Computed values

crystal, system, method, remark, mean ICOHP of the intact back bonds to F before the modification (lifted surface Al bonded to 2 F of the added atoms) [eV], mean ICOHP of the intact back bonds to F after the modification (lifted surface Al bonded to 2 F of the added atoms) [eV]
"fluorinated α-Al₂O₃(0001), with 15.3 bridging F per nm², after replacing 2.2 O per nm² by 2 F each", 1.37 nm² surface cell, r2SCAN+rVV10, "a rebuilt layer, which a real surface needn't reach; from a provisional projection", -5.29, -5.13